r2SCAN+D3(BJ) predicts that a 2D sheet of gallium selenide (two layers, turned 180°, Se over a deeper Se) has an ionization energy of 5.6 eV.